According to PBEsol, InGaN2 (P3m1) (+2.4% biaxial strain in the (0001) plane) has an out-of-plane strain normal to (0001) of -1.471 %. At the PET-OMat-S (machine-learned potential) level, CdHgTe2 (P-4m2) shows a K0 of 33 GPa.